Formula	Method	Shear modulus (Hill average) [GPa]	Young's modulus (Hill average) [GPa]	Elastic constant C11 [GPa]	Elastic constant C12 [GPa]	Elastic constant C13 [GPa]	lab value
wurtzite ZnTe	PBE+D3(BJ)	22.29	58.20	82.31	37.89	28.37	ZnTe (F-43m): shear modulus = 23.5 GPa; ZnTe (zincblende, F-43m): Young's modulus = 64 GPa (isotropic polycrystal average)